Calculated properties

triclinic Hf4TaSSe9 (P1), neutral selenium monovacancy (site 5 of 9), 30-site supercell, all Δμ = 0 relative to the elemental phases by r2SCAN+D3(BJ) => formation energy E_f 3.4 eV
tetragonal Mn3N2 (P4/mmm), germanium-for-manganese substitution (5-fold site), substituted fraction x = 1/24 by r2SCAN+rVV10 => energy of substitution 3.2 eV
α-Ta2C (P-3m1), Ni substituting for Ta, 1 in 18 by PET-OMat-S (machine-learned potential) => energy of substitution 2.1 eV
tetragonal Co3NiAl4 (P4/mmm) by r2SCAN+rVV10 => density of electronic states g(E) within roughly 0.4 eV on either side of the Fermi level 0.361 states/eV per atom, spin polarisation in the vicinity of the Fermi level 25.90 %, maximum local spin moment 0.628 μB